DFT results

Ir3Si5Y2 (Ibam) by r²SCAN -> elongation of the equilibrium shape 1.11, flatness of the equilibrium shape 1.028, share of the equilibrium shape on its main form of face 25 %, mean surface energy of the equilibrium shape 1.63 J/m², formation energy of a 5 nm particle -0.835 eV per atom, sphericity of the equilibrium shape 0.95
CaH (P4/nmm) by rev-vdW-DF2 -> elongation of the equilibrium shape 1, flatness of the equilibrium shape 1.03, mean surface energy of the equilibrium shape 0.55 J/m², formation energy of a 5 nm particle -0.368 eV per atom
O6Sc3Y (P21/m) by r²SCAN -> elongation of the equilibrium shape 1.18, flatness of the equilibrium shape 1.02, share of the equilibrium shape on its main form of face 30 %, mean surface energy of the equilibrium shape 1.377 J/m², formation energy of a 5 nm particle -3.691 eV per atom, sphericity of the equilibrium shape 0.92
InSeY2 (P63/mmc) by r2SCAN+rVV10 (remark: with most of the surface rearranged) -> elongation of the equilibrium shape 1.44, flatness of the equilibrium shape 1, share of the equilibrium shape on its main form of face 44 %, mean surface energy of the equilibrium shape 0.97 J/m², formation energy of a 5 nm particle -1.076 eV per atom, sphericity of the equilibrium shape 0.93